With r2SCAN, we obtain for B19 MoRh (remark: not checked against measurements; the lattice has imaginary phonons at 295 K in one or more functionals) a contribution of open sheets to the total Fermi surface area of 56 % and a fraction of the total Fermi surface area in closed hole pockets of 44 %.
Calculations on B20 CoSi in P2₁3, cubic with r2SCAN (remark: not checked against measurements) yield a fraction of the total Fermi surface area in closed hole pockets of 56 % and a relative Fermi surface area of closed electron-like pockets of 44 %.
Calculations on Li₂AuGa in F4̄3m, cubic with r2SCAN (remark: not checked against measurements) yield a contribution of open sheets to the total Fermi surface area of 87 % and a fraction of the total Fermi surface area in closed hole pockets of 12 %.
Calculations on Ti₃B₄ in Immm, orthorhombic with r2SCAN (remark: not checked against measurements) yield a contribution of open sheets to the total Fermi surface area of 88 %, a fraction of the total Fermi surface area in closed hole pockets of 9 % and a relative Fermi surface area of closed electron-like pockets of 3 %.
Calculations on V2AlC MAX phase in P63/mmc with r2SCAN (remark: not checked against measurements) yield a contribution of open sheets to the total Fermi surface area of 100 %.
With r2SCAN, we obtain for AuIn₂ in Fm3̄m, cubic (remark: not checked against measurements) a contribution of open sheets to the total Fermi surface area of 85 %, a fraction of the total Fermi surface area in closed hole pockets of 5 % and a relative Fermi surface area of closed electron-like pockets of 10 %.
With r2SCAN, we obtain for SnP in I4mm (remark: not checked against measurements) a contribution of open sheets to the total Fermi surface area of 100 %.
With r2SCAN, we obtain for NbRh₃ in P6₃/mmc, hexagonal (remark: not checked against measurements) a contribution of open sheets to the total Fermi surface area of 79 %, a fraction of the total Fermi surface area in closed hole pockets of 15 % and a relative Fermi surface area of closed electron-like pockets of 5 %.